Simulation summary

Q: What does hybrid DFT (HSE06) give for C₆H₁₃Cl₂NO₂PtS (P1̄)?
A: The computed bandgap energy is 4.5 eV.

Task: estimate the DFT (r2SCAN) result for Ba₂Zn₂F₉ (Pnma).
Answer: per-atom electron population of the occupied Ba(5p) states 6.0, DOS-weighted average of E − E_F over occupied Ba 5p states -9.19 eV, per-atom electron population of the occupied Zn(3d) states 9.8, DOS-weighted average of E − E_F over occupied Zn 3d states -4.05 eV, per-atom electron population of the occupied F(2p) states 5.8 and DOS-weighted average of E − E_F over occupied F 2p states -2.18 eV

Q: What does hybrid DFT (HSE06) give for Y₆CTe₃S₂ (C2/m)?
A: The computed E_g (with SOC) is 0.00 eV.

Q: What does DFT (r2SCAN) give for HfAlB₄ (P6/mmm)?
A: The absolute value of the nuclear quadrupole coupling constant of aluminum is 2.14 MHz, the highest ν_NQR(Al) is 0.641 MHz, the EFG V_zz (B) is 0.62 ×10²¹ V/m², the B quadrupolar asymmetry parameter η_Q is 0.00, the absolute value of the nuclear quadrupole coupling constant of boron is 0.608 MHz and the highest ν_NQR(B) is 0.304 MHz.

Task: estimate the DFT (r2SCAN) result for Ti₃Al₅ (P4/mmm).
Answer: formation energy -0.4 eV per atom

Task: estimate the hybrid DFT (HSE06) result for Na₄CePu₃S₈ (R3̄m).
Answer: computed bandgap energy 2.4 eV

Q: What does r2SCAN+rVV10 give for InPu₂Cl₆ (P3̄1m)?
A: The electron effective mass m* is 29.00 m₀.

Q: What does r2SCAN shifted to the HSE06 gap give for Li₆OsO₆ (R3̄)?
A: The ordinary refractive index at 589 nm is 1.15 and the c-axis refractive index at 589 nm is 1.71.